Ba₂V₃O₉ (P2₁, No. 4), chromium atom occupying a vanadium lattice site (site 3 of 3), site fraction 1/6 | r2SCAN+rVV10 (remark: doubtful: differences from other cells or methods may come from unequal k-meshes, smearings or other settings) | largest spin moment on one atom: 2.423 μB
TlMo₂O₂Cl₇ (P-1, No. 2) | TASK | largest spin moment on one atom: 0.991 μB